First-principles data

Calculations on Ga substituting for Pd in B2 PdAl (space group Pm-3m) (25% Ga) with r²SCAN yield a N(E) within ~0.4 eV of EF of 0.257 states/eV per atom.